Calculated properties

With GLLB-SC, we obtain for a two-dimensional crystal of Sn₂Ge₂Se₅S₃ (-1.2% equibiaxial in-plane strain) a mean electron mass of 0.37 m_e.
Calculations on yttrium scandate (YScO₃) [#194] (under uniaxial strain of +1.6% in the [11̄00] direction, other dimensions fixed) with GLLB-SC yield a mean electron mass of 1.03 m_e.
With PBE, we obtain for barium hexafluorostannate (BaSnF₆) [#148] a mean electron mass of 0.77 m_e.
Calculations on In2GaAl3N6 [Cm] with PBE yield a mean electron mass of 0.19 m_e.
Calculations on In2GaAlO6 [P-6m2] (+2% biaxial strain in the (11-20) plane, other dimensions held) with rSCAN yield a mean electron mass of 0.24 m_e.
Calculations on magnesium zinc oxide (MgZn₃O₄) [#38] with r2SCAN yield a mean electron mass of 0.26 m_e.
Calculations on SnGeS2 [P1] with PBEsol (remark: doubtful) yield a mean electron mass of 0.32 m_e.
Calculations on hafnium zirconium titanium oxide (HfZr₂TiO₈) [#6] (under uniaxial strain of +0.5% in the [001] direction) with LDA yield a mean electron mass of 1.06 m_e.
With PBE, we obtain for M'-yttrium tantalate [#13] (-1.5% equibiaxial strain in (001)) a mean electron mass of 1.79 m_e.
With PBEsol, we obtain for Y₂Sc₃Al₂InN₈ [#25] a mean electron mass of 0.32 m_e.
With PBEsol, we obtain for GeSiO₄ [#82] a mean electron mass of 0.56 m_e.
Calculations on KLi₂PS₄ [#121] with PBE yield a mean electron mass of 0.66 m_e.
Calculations on CaMgOS [#47] with PBE yield a mean electron mass of 0.24 m_e.
With WC, we obtain for scandium aluminum nitride (Sc₂AlN₃) [#164] a mean electron mass of 0.31 m_e.
With LDA, we obtain for GaAlN2 [P3m1] a mean electron mass of 0.23 m_e.
Calculations on cesium magnesium fluoride (CsMgF₃) [#221] (under uniaxial strain of -3% in the [111] direction) with PBE yield a mean electron mass of 0.44 m_e.
Calculations on lithium tantalum oxide (Li₇TaO₆) [#146] with PBE (remark: doubtful) yield a mean electron mass of 2.40 m_e.
Calculations on LiLaV2O7 [I-4m2] with r2SCAN yield a mean electron mass of 0.50 m_e.
Calculations on wurtzite GaAs [P63mc] (at 2 GPa) with PBE yield a mean electron mass of 0.03 m_e. Experimentally, GaAs (F-43m) at ambient pressure has an electron mass of 0.065 m_e (298 K).
With PBEsol, we obtain for B₂Nb₂SO₇ [#8] (biaxially strained by -3% in the (010) plane, cell otherwise fixed) (remark: doubtful) a mean electron mass of 2.96 m_e.
Calculations on Mg₂Cd₂Se₃Te [#8] with LAK yield a mean electron mass of 0.18 m_e.
Calculations on HfSnTe2Se2 [C2] (+1.5% uniaxial strain along [100]) with r2SCAN yield a mean electron mass of 0.54 m_e.
Calculations on CdInS2Br [C2/m] with r2SCAN+D3(BJ) yield a mean electron mass of 0.48 m_e.
Calculations on barium calcium titanium oxide (Ba₂CaTi₃O₉) [#65] ([001]–[100] shear strain: +1.2%) with PBEsol (remark: doubtful: the result may have an error that comes from the set-up or the analysis) yield a mean electron mass of 0.57 m_e.
Calculations on scandium indium gallium nitride (Sc₂In₂GaN₅) [#44] with LDA yield a mean electron mass of 0.17 m_e.
Calculations on SnSi₄C₅ [#119] with PBEsol yield a mean electron mass of 0.29 m_e.
With r2SCAN, we obtain for calcite-type zinc carbonate (P = 20 GPa) a mean electron mass of 0.80 m_e.
With PBE+D3(BJ), we obtain for Sn₃Ge₃N₈ [#166] (+2.25% equibiaxial strain in (0001)) a mean electron mass of 0.10 m_e.
Calculations on AlGa₂BN₄ [#6] with PBE yield a mean electron mass of 0.28 m_e.
With LDA, we obtain for AlGa3O6 [R-3] a mean electron mass of 0.29 m_e.
With revPBE+D3(BJ), we obtain for Cu₂GaBS₄ [#82] (remark: doubtful) a mean electron mass of 0.26 m_e.
With optB88-vdW, we obtain for trisulfur dichloride (S₃Cl₂) [#14] (remark: doubtful) a mean electron mass of 0.92 m_e.